[PBE+D3(BJ)] tetragonal Al4Sb2AsP (P-42m) (remark: doubtful: it includes the strain energy of another functional's geometry): formation energy from the elements = -0.24 eV per atom
[RPBE] rhombohedral SbBN2 (R3m): density of electronic states g(E) within roughly 0.2 eV on either side of the Fermi level = 0.231 states/eV per atom, mean Fermi velocity ⟨vF⟩ = 4.924 10⁵ m/s
[PBEsol] monoclinic InSc3N4 (C2/m): hole eff. mass (directional harmonic avg.) = 0.583 mₑ
[PET-MAD-S 1.6 (machine-learned potential)] PbGe (F-43m): volume = 32.3 A^3/atom
[PBE] orthorhombic Nb3MoRu5Co3 (Pmm2), uniaxial strain ∥ [001]: +1%: density of electronic states g(E) within roughly 0.4 eV on either side of the Fermi level = 1.083 states/eV per atom, energy relative to the unstrained structure = 0.623 meV/atom, σ_uniaxial (tensile > 0) = 1.901 GPa
[PBE] orthorhombic LaCo2BP (Cmcm): magnetic moment per atom = 0.00 μB per atom
[r2SCAN] cubic BaLaTi2O6 (Fm-3m): Poisson's ratio (Hill) = 0.264, longitudinal acoustic velocity (polycrystalline average) = 7.319 km s⁻¹, polycrystalline transverse sound velocity = 4.143 km s⁻¹, Debye temperature ΘD from the average sound velocity = 591.9 K
[PBE] BeZn2O3 (Imm2): volume = 10.3 A^3/atom
[TPSS] zinc-blende GaSb (F-43m): volume = 29.4 A^3/atom
[LDA] monoclinic Mg3Al4 (C2/m), under biaxial strain of +2% in the (001) plane, other dimensions fixed: computed Eg = 0.00 eV
[PBEsol] westerveldite (FeAs): distance from arsenic to the furthest atom in its first coordination sphere = 2.458 angstrom
[PBEsol] Mg2H2O3, 2D sheet, biaxial in-plane strain ε = +1.5% (remark: without LO-TO splitting): highest phonon wavenumber at q = 0 (without LO–TO splitting) = 3829 1/cm